Simulation summary

formula; symmetry; case; method; remark; result
AlBe; P-6m2, No. 187; at 2 GPa; GGA-PBE; -; volume 13 Å³/atom
Pb2SSe; P4/mmm, No. 123; +2% uniaxial strain along [001]; GGA-PBEsol; without LO-TO splitting; top optical phonon 92 cm-1
SnPb2Se3; I4/mmm, No. 139; -; GGA-PBEsol; -; volume 28 Å³/atom
LiAu; P63/mmc, No. 194; -; GGA-PBE; -; "resistivity times mean free path, ρλ (in the basal plane) 30.48 10⁻¹⁶ Ω m²; resistivity times mean free path, ρλ (along c) 8.027 10⁻¹⁶ Ω m²"